Calculations on a C atom (bonded to H and 2 C; one of 3 alike) of intact adsorbed pyridine on uncovered (111) face of aluminum (coverage 0.91 × 10¹⁴ cm⁻²) with r²SCAN ΔSCF on r²SCAN+rVV10 geometries (remark: not checked against measurements; a charge-transfer final state, so the main line may lie higher) yield a core-level C 1s binding-energy shift (relative to C bonded to H and 2 C in gaseous pyridine, 1.39 and 1.39 Å from its heavy neighbours, after adding the adsorbate-free surface's work function) of -1.53 eV and a final-state (screening) part of the C 1s shift (relative to C bonded to H and 2 C in gaseous pyridine, 1.39 and 1.39 Å from its heavy neighbours, after adding the adsorbate-free surface's work function) of -3.00 eV.
With PBE0-D3(BJ), we obtain for the gas-phase reaction Al(N(CH3)2)2(EtCp) → Al(cyclo[C(CH2)CHCHCHCH])(N(CH3)2)2 + CH3 (remark: not checked against measurements) a ΔH_r(T = 298 K) of 311.2 kJ/mol and an entropy of reaction at 298 K and 1 bar of 183 J/(mol K).
Calculations on the gas-phase reaction e + SiCl3I → SiCl2I + Cl⁺ + 2e with PBE0-D3(BJ)//ωB97X-D3(BJ) (remark: not checked against measurements) yield a thermodynamic threshold (T = 0 K) of 17.39 eV.
Calculations on a Zn atom (bonded to 4 O; 2.75 Å from the defect) at an O vacancy holding two H (charge +2; as one H on metal and a hydroxyl; the missing O was bonded to 4 Zn; nearest metals Zn at 2.1 Å, Zn at 2.2 Å, Zn at 2.3 Å, Zn at 2.8 Å and Zn at 3.7 Å) in amorphous oxide of Ga and Zn in the atomic ratio 1:5 with HSE06 on r²SCAN geometries (remark: such values missed their lab check; a learned potential made the glass) yield a ⁶⁷Zn quadrupolar coupling constant C_Q of 23.5 MHz.